Calculated properties

DFT (PBE) gives a free-standing 2D crystal of Sc2Ge2S5 an electron affinity of 5.01 eV. DFT (PBEsol) predicts that the (0 0 1) rock-salt CsBr surface (Fm-3m, #225) (14.4 Å thick film) has an electron affinity of 1.40 eV. r2SCAN+rVV10 predicts that a free-standing 2D crystal of Bi2Te3 (R-3m, #166) (1-layer) has an electron affinity of 4.25 eV. In experiments on Bi2Te3 (R-3m), the electron affinity is 5.2 eV. HSE06 hybrid DFT predicts that the (110) surface of TiO2(B) (C2/m) (10.7 Å film) has an electron affinity of 3.98 eV. In experiments on TiO2 (phase not stated), the electron affinity is 4.8 eV (single crystal, (110) face, derived from measured work function minus bulk Fermi level depth, UPS and conductivity). DFT (PBEsol) predicts that the (0 0 1) γ-SnF2 surface (6.2 Å thick film) has an electron affinity of 2.96 eV. PBE+D3(BJ) gives a free-standing 2D crystal of BiSbSe3 an electron affinity of 4.84 eV. PBE+D3(BJ) gives a free-standing 2D crystal of BiSbTe3 (P21/m, #11) (2-layer-thick film) an electron affinity of 4.35 eV. HSE06 hybrid DFT gives the (1 1 0) chalcopyrite MgGeAs2 surface (4.2 Å thick film) an electron affinity of 4.08 eV. HSE06@PBE gives the (1 1 0) chalcopyrite AgGaS2 surface (5.9 Å thick film) an electron affinity of 4.08 eV. r2SCAN+rVV10 predicts that a free-standing 2D crystal of GeS2 (P42/nmc, #137) (1-layer) has an electron affinity of 4.06 eV. DFT-LDA gives a sheet of BN (P-6m2) (3 layers) an electron affinity of 1.79 eV. In experiments on BN (cubic, F-43m), the electron affinity is -0.3 eV. optB88-vdW predicts that a sheet of TiSn2S6 (C2/m) (2 layers) has an electron affinity of 6.18 eV.